{"formula": "O interstitial near the Al2O3/Al0.25Ga0.75N(0001) interface", "case": "4.8 Å into the Al0.25Ga0.75N from interface 1, the Ga face, (0001), of Al0.25Ga0.75N against Al2O3, bonded to 2 Al + 2 Ga at charge +2, bonded to 3 Al at charge -2", "xc": "r²SCAN", "remark": "one site in one model; a metastable level in HSE06; includes a wider rearrangement of the stack; the defect moves or rebonds away from this site; the same calculation in HSE06 missed its lab check", "defect transition level (+2/+1) above E_V of Al0.25Ga0.75N [eV]": 0.91, "defect transition level (+1/0) above E_V of Al0.25Ga0.75N [eV]": 0.46, "defect transition level (0/-1) above E_V of Al0.25Ga0.75N [eV]": 2.86, "defect transition level (-1/-2) above E_V of Al0.25Ga0.75N [eV]": 2.11}
{"formula": "Rh", "sg": "Fm-3m, no. 225", "case": "(111) cleavage through a layer of substitutional Ni on Rh sites, 4.0 Ni per nm² or 1 per 4 primitive cells of the plane, neutral cell, cut between atomic planes 2.19 Å apart", "xc": "r²SCAN", "remark": "this method missed its lab check; r2SCAN probably overstates the clean faces' magnetism", "change in relaxed ideal work of fracture per Ni atom (energy at the new surface minus that in the bulk, negative if embrittling) [eV]": -0.14, "relative change in relaxed work of separation with respect to the pure crystal [%]": -2.0}